First-principles data

According to optB86b-vdW+U, FrCrSe2 (R-3m) has a computed VBM–CBM gap of 0.67 eV.
At the TM level, a Te_Se center (site 1 of 6) in CdZn5Se6 (Cm) (1/18 substitution) (remark: doubtful: it includes the strain energy of another functional's geometry) shows an energy of substitution of 0.54 eV.
At the DFT (r2SCAN) level, LaZr8 (0 0 1) (I4/mmm) (4.5 Å slab) (remark: doubtful) shows a mean density of states in a window of roughly ±0.2 eV centred on EF of 1.096 states/eV per atom.
According to hybrid DFT (HSE06), a Bi_Se center (next to 2 Pb and 4 Sn) in PbSnSe2 (P-1) (1/12 substitution) has a computed HOMO-LUMO gap of 0.000 eV.
According to DFT (r2SCAN), Pb substituting for Ge in SnCoGe (F-43m) (1 in 8) has a mean density of states in a window of roughly ±0.4 eV centred on EF of 0.574 states/eV per atom.
At the PBEsol+DMFT level, TaNb2Ge2 (P4/mbm) shows a maximum dynamically screened moment of a d shell in the paramagnetic state of 0.040 Bohr magnetons, a maximum instantaneous local moment of a d shell of 1.716 Bohr magnetons and a quasiparticle mass renormalization of 1.056.
According to SG4, Ta10Nb (0 0 1) (C2/m) (7.1 Å slab) has an electron work function of 3.76 eV.
At the DFT (LDA) level, a neutral V_Pd center (site 3 of 3) in Pd3NiGe4 (Pm) (supercell size: 32 atoms) shows a mean density of states in a window of roughly ±0.4 eV centred on EF of 0.321 states/eV per atom.
According to SevenNet-0 (machine-learned potential), Zr3V2Ag (P4/mmm) has an average volume per atom of 19.1 Å3/atom.
According to HISS+SOC, BaSn2O3 (1 1 0) (C2/c) (5.0 Å slab) has an EA of 2.61 eV.
According to B1WC, Na2LaYTe3S (Pm) has a computed VBM–CBM gap of 2.03 eV.
At the DFT (r2SCAN) level, a Cd_In center (site 1 of 3) in In5GaSb6 (Pmm2) (1/20 substitution) shows a unit-cell parameter a of 4.565 Å, a lattice parameter b of 13.78 Å, a unit-cell edge length c of 6.483 Å, a ⟨d⟩ from the doped site to its 4 NNs of 2.802 Å and a lattice volume change on a per-atom basis of -0.464 %.
According to PET-OMat-S (machine-learned potential), a Pd_Ag center (10-fold site) in SrAuAg2 (R3m) (1/16 substitution) has an energy of substitution of -0.40 eV.
According to r2SCAN+SOC, La2ScTe2S2 (I4/mmm) has a mean density of states in a window of roughly ±0.4 eV centred on EF of 0.769 states/eV per atom.
At the DFT-PBEsol level, a Mn_Ir center in Mg2IrAl3 (R-3m) (1/8 substitution) shows an energy of substitution of 1.51 eV.
At the HSEsol level, a La_Mo center in molybdenum mononitride (MoN) (P3m1) (1/18 substitution) shows a mean density of states in a window of roughly ±0.4 eV centred on EF of 0.338 states/eV per atom.